| formula | symmetry | system | method | ionization potential [eV] |
|---|---|---|---|---|
| trigonal SrCu2Se2(10-11) slab | P-3m1 | 9.5 Å thick layer | WC | 3.68 |